Computed values

[r2SCAN+rVV10 with HSE06 band edges] fcc Rh(100) contact on hexagonal InGaO3(11-20) (remark: this method failed a lab check: a barrier's change between two metals on one substrate): n-type SBH = 0.188 eV, p-type SBH = 3.11 eV
[r2SCAN+rVV10 with HSE06 band edges] Fm-3m Rh(110) on F-43m GaSb(110), fit 2 (remark: this method failed a lab check: a barrier's change between two metals on one substrate): n-type SBH = 0.510 eV, p-type SBH = 0.105 eV
[r2SCAN+rVV10 with HSE06 band edges] cubic NiAl(110) contact on tetragonal BaZrN2(001) (remark: this method failed a lab check: a barrier's change between two metals on one substrate): n-type SBH = 0.800 eV, p-type SBH = 1.18 eV
[r2SCAN+rVV10 with HSE06 band edges] cubic LaB6(111) contact on orthorhombic Al4CO4(110) (remark: this method failed a lab check: a barrier's change between two metals on one substrate): n-type SBH = 2.56 eV, p-type SBH = 2.65 eV
[r2SCAN+rVV10 with HSE06 band edges] cubic CoSi(110) contact on monoclinic Ga4GeO8(001) (remark: this method failed a lab check: a barrier's change between two metals on one substrate): n-type SBH = 0.665 eV, p-type SBH = 3.58 eV
[r2SCAN+rVV10 with HSE06 band edges] monolayer PdS2 on RuAl(110) (remark: the sheet didn't stay whole; this method failed a lab check: a barrier's change between two contacts, against spectra): n-type SBH = 0.810 eV, p-type SBH = 1.43 eV
[r2SCAN+rVV10 with HSE06 band edges] Sb(0001) deposited on Sc2O3(110) (bixbyite type): n-type SBH = 3.08 eV
[r2SCAN+rVV10 with HSE06 band edges] monolayer GaTe on Pt(110) (remark: this method failed a lab check: a barrier's change between two contacts, against spectra): n-type SBH = 0.884 eV, p-type SBH = 1.24 eV
[r2SCAN+rVV10 with HSE06 band edges] Fm-3m Al(111) on R-3m KPrTe2(10-14) (remark: this method failed a lab check: a barrier's change between two metals on one substrate; 4f levels left out): n-type SBH = 0.593 eV, p-type SBH = 1.01 eV
[r2SCAN+rVV10 with HSE06 band edges] cubic TiN(100) contact on InSe(0001) (P-6m2) (remark: this method failed a lab check: a barrier's change between two metals on one substrate): n-type SBH = -0.491 eV, p-type SBH = 1.59 eV
[r2SCAN with HSE06 band edges] Be on AlGaAs2(001) (remark: this method failed a lab check: a barrier's change between two contacts on one III–V crystal; this method failed a lab check: a barrier's change between two nitrides or other such compounds on Si or Ge): n-type SBH = 0.798 eV, p-type SBH = 0.941 eV
[r2SCAN with hybrid band edges] a-Si0.7Be0.3O1.7/GaN heterojunction (remark: a learned potential made the glass; this method failed a lab check: barrier for electrons): conduction-edge offset (Si0.7Be0.3O1.7 relative to GaN) = 4.35 eV